Simulation summary

At the r2SCAN+D3(BJ) level, monoclinic W₂ReS₄Se₂ (space group No. 8) (at 1 GPa) shows a longest S–X distance (X = first-shell neighbor) of 2.409 Å and a relative change in volume ΔV/V_0 of -2.181 %.
According to r2SCAN+D3(BJ), SbAs5S3Se6 (space group Cm) (-3% uniaxial strain along [100]) has a longest S–X distance (X = first-shell neighbor) of 2.969 Å and an avg. transverse strain ε_T of 1.129 %.
According to r²SCAN, monoclinic Ba₆Se₄S (space group No. 12) (+1% biaxial strain in the (100) plane) has a longest S–X distance (X = first-shell neighbor) of 3.270 Å and a strain along the (100) plane normal of -0.842 %.
At the r2SCAN+D3(BJ) level, triclinic C₁₈H₁₀S₄ (space group No. 2) shows a longest S–X distance (X = first-shell neighbor) of 1.752 Å.